First-principles data

crystal; space group; method; remark; least direct HSE06 gap's slope with the logarithm of the volume [eV]
KTlSe₂; #140; HSE06 under pressure (with r²SCAN's cells and pressures); -; -0.90
Na₃AcO₃; #221; HSE06 under pressure (with r²SCAN's cells and pressures); -; 2.36
NaAuF4; I4/mcm; HSE06 under pressure (with r²SCAN's cells and pressures); -; 1.14
NaErP₂S₆; #2; HSE06 under pressure (with r²SCAN's cells and pressures); 4f levels left out; 0.83
CsYMgTe2Se; Cmcm; HSE06 under pressure (with r²SCAN+rVV10's cells and pressures); -; 1.61
CsAu3S2; P-3m1; HSE06 under pressure (with r²SCAN's cells and pressures); -; 4.12